DFT results

Within r²SCAN, one impact of a neutral 25 eV F atom on bare Cu(111) surface (0° incidence along the surface normal, b = 0.71 Å and b = 1.90 Å for two top-layer Cu atoms, T_s = 0 K, when the projectile feels the largest force) (remark: not checked against measurements; one trajectory, not a mean) is found to have a potential energy V (zero for the slab at rest with the projectile far away) of 11.19 eV. Within r²SCAN, one impact of a neutral 25 eV Ar atom on β-Si3N4 (0001) face with 6.0 NH2/nm² plus 6.0 NH/nm², after 4.0/nm² of the NH2 were swapped for Cl (incident along the normal, aimed at a point 0.1 Å from the highest Si atom, on a line that passes 0.53 Å from H 0.8 Å above the top and 0.93 Å from N at the top, slab at 0 K, at the moment of the greatest force on the projectile) (remark: not checked against measurements; one trajectory, not a mean) is found to have a potential energy V (zero for the slab at rest with the projectile far away) of 6.33 eV.